am-Cu50Ta50, without spin / r2SCAN (remark: not checked against measurements; a learned potential made the glass) / density: 13.54 g/cm³ / density of states at the Fermi level: 0.66 states/(eV atom)
Ta (Im-3m), randomly placed Si atoms on Ta sites, 6.0 per 100 lattice sites / PBEsol / density: 16.5 g/cm³ / volume change from the perfect crystal with as many sites (uncertain by 0.5 points or more): -1.5 %
polar orthorhombic (Pca2_1) ZrO2, Si on 3.12% of cation sites, uncompensated O vacancies on 3.12% of O sites, stress-free, one quasi-random Zr31SiO62 cell / r2SCAN+rVV10 / density: 5.958 g/cm³ / effective polar phonon frequency: 306 cm-1
Al/F co-substituted tetragonal HfO2 of space group P42/nmc, with Al on 12.5% of cation sites and F on 6.25% of anion sites, stress-free, one quasi-random Hf28Al4O60F4 cell / r2SCAN+rVV10 (remark: the tetragonal cell is distorted, and is tetragonal only on average) / density: 9.747 g/cm³
In-substituted wurtzite GaN (8.33% cation-site substitution), (0001) film at +2% biaxial strain, one quasi-random Ga44In4N48 cell / r2SCAN+rVV10 / density: 6.074 g/cm³ / effective polar phonon frequency (perpendicular to c): 516 cm-1 / effective polar phonon frequency (along c): 505 cm-1
tetragonal (P42/nmc) ZrO2 with Sb on 12.5% of the cation sites and compensating vacancies on 3.12% of the O sites, stress-free, one quasi-random Zr28Sb4O62 cell / r2SCAN+rVV10 (remark: the tetragonal cell is distorted, and is tetragonal only on average) / density: 6.101 g/cm³ / effective polar phonon frequency: 242 cm-1
Gd-substituted wurtzite AlN (33.3% cation-site substitution), (0001) film at -1% biaxial strain, one quasi-random Al32Gd16N48 cell / r2SCAN+rVV10 / density: 5.566 g/cm³ / effective polar phonon frequency (perpendicular to c): 530 cm-1 / effective polar phonon frequency (along c): 459 cm-1
P42/nmc ZrO2 containing 6.25 cation% Al, 6.25 cation% Gd and compensating vacancies on 3.12% of O sites, stress-free, one quasi-random Zr28Al2Gd2O62 cell / r2SCAN+rVV10 / density: 6.080 g/cm³ / effective polar phonon frequency: 253 cm-1
tetragonal (P42/nmc) Hf0.5Zr0.5O2 with Al on 6.25% of the cation sites and compensating vacancies on 1.56% of the O sites, clamped to the polar phase's (111) plane at +2% biaxial strain, in its own lowest orientation, one quasi-random Hf15Zr15Al2O63 cell / r2SCAN+rVV10 (remark: the tetragonal cell is distorted, and is tetragonal only on average) / density: 7.900 g/cm³ / effective polar phonon frequency: 216 cm-1
NiSi2 (nickel disilicide) (Fm-3m), Ni lattice sites left vacant at random, 12.1 per 100 lattice sites, or 36% of the Ni sites / PBEsol / density: 4.22 g/cm³ / volume change from the perfect crystal with as many sites (uncertain by 0.5 points or more): -6.0 %
polar orthorhombic (Pca21) Hf0.5Zr0.5O2 with Gd on 6.25% of the cation sites and compensating vacancies on 1.56% of the O sites, (111) film at +2% biaxial strain, one quasi-random Hf15Zr15Gd2O63 cell / r2SCAN+rVV10 / density: 8.029 g/cm³ / effective polar phonon frequency: 274 cm-1
tetragonal (P42/nmc) Hf0.5Zr0.5O2 with Ti on 6.25% of the cation sites, clamped to the polar phase's (111) plane at -2% biaxial strain, in its own lowest orientation, one quasi-random Hf15Zr15Ti2O64 cell / r2SCAN+rVV10 (remark: the tetragonal cell is distorted, and is tetragonal only on average) / density: 7.945 g/cm³ / effective polar phonon frequency: 288 cm-1
Be-substituted polar orthorhombic HfO2 with Be on 3.12% of cation sites and 1.56% of the O sites vacant to compensate it, (111) film at 0% biaxial strain, one quasi-random Hf31BeO63 cell / r2SCAN+rVV10 / density: 10.271 g/cm³ / effective polar phonon frequency: 310 cm-1
ZrO2 in the tetragonal P42/nmc structure with Sr replacing 3.12% of the cations, charge-balanced by vacancies on 1.56% of the O sites, clamped to the polar phase's (111) plane at +2% biaxial strain, in its own lowest orientation, one quasi-random Zr31SrO63 cell / r2SCAN+rVV10 (remark: the tetragonal cell is distorted, and is tetragonal only on average) / density: 5.917 g/cm³ / effective polar phonon frequency: 262 cm-1
polar orthorhombic (Pca21) ZrO2 with Y on 12.5% of the cation sites and compensating vacancies on 3.12% of the O sites, (111) film at 0% biaxial strain, one quasi-random Zr28Y4O62 cell / r2SCAN+rVV10 (remark: a more distorted form of the stress-free polar phase is lower) / density: 5.822 g/cm³ / effective polar phonon frequency: 286 cm-1
Er-substituted polar orthorhombic Hf0.5Zr0.5O2 with Er on 6.25% of cation sites and 1.56% of the O sites vacant to compensate it, (111) film at 0% biaxial strain, one quasi-random Hf15Zr15Er2O63 cell / r2SCAN+rVV10 / density: 8.259 g/cm³ / effective polar phonon frequency: 303 cm-1
Y-substituted wurtzite GaN (8.33% cation-site substitution), (0001) film at -2% biaxial strain, one quasi-random Ga44Y4N48 cell / r2SCAN+rVV10 / density: 6.179 g/cm³ / effective polar phonon frequency (perpendicular to c): 559 cm-1 / effective polar phonon frequency (along c): 523 cm-1
Al3Ni (Pnma), randomly placed Ni atoms on Al sites, 6.2 per 100 lattice sites, or 8% of the Al sites / PBEsol (remark: the lattice partly rebuilt itself on relaxing; a cell changed shape, which a film might not allow) / density: 4.40 g/cm³ / volume change from the perfect crystal with as many sites (uncertain by 0.5 points or more): -3.3 %
WSi2 (I4/mmm), randomly placed W atoms on Si sites, 12.2 per 100 lattice sites, or 18% of the Si sites / PBEsol (remark: a cell changed shape, which a film might not allow) / density: 11.8 g/cm³ / volume change from the perfect crystal with as many sites (uncertain by 0.5 points or more): 4.7 %
Gd-substituted polar orthorhombic HfO2 with Gd on 6.25% of cation sites and 1.56% of the O sites vacant to compensate it, (111) film at -3% biaxial strain, one quasi-random Hf30Gd2O63 cell / r2SCAN+rVV10 / density: 10.667 g/cm³ / effective polar phonon frequency: 315 cm-1
Mo2N (dimolybdenum nitride) (I4_1/amd), randomly distributed O_N substitutional defects, 3.1 per 100 lattice sites, or 9% of the N sites / PBEsol (remark: the perfect host distorts too; even the perfect host changes shape in PBEsol, so it may not keep this structure) / density: 9.59 g/cm³ / volume change from the perfect crystal with as many sites (uncertain by 0.5 points or more): 0.1 %
HfO2 in the tetragonal P42/nmc structure with Lu replacing 18.8% of the cations, charge-balanced by vacancies on 4.69% of the O sites, stress-free, one quasi-random Hf26Lu6O61 cell / r2SCAN+rVV10 (remark: the tetragonal cell is distorted, and is tetragonal only on average; nearer to cubic than to tetragonal) / density: 10.440 g/cm³ / effective polar phonon frequency: 257 cm-1
polar orthorhombic (space group No. 29) HfO2 co-substituted with Al (6.25% of cation sites) and Y (6.25% of cation sites) plus compensating O-site vacancies (3.12% of O sites), stress-free, one quasi-random Hf28Al2Y2O62 cell / r2SCAN+rVV10 (remark: the polar phase is strongly distorted) / density: 9.743 g/cm³ / effective polar phonon frequency: 261 cm-1
(Zn, Hf)-codoped w-AlN with Zn on 12.5% and Hf on 12.5% of cation sites, stress-free, one quasi-random Al36Zn6Hf6N48 cell / r2SCAN+rVV10 / density: 4.855 g/cm³ / effective polar phonon frequency (perpendicular to c): 612 cm-1 / effective polar phonon frequency (along c): 479 cm-1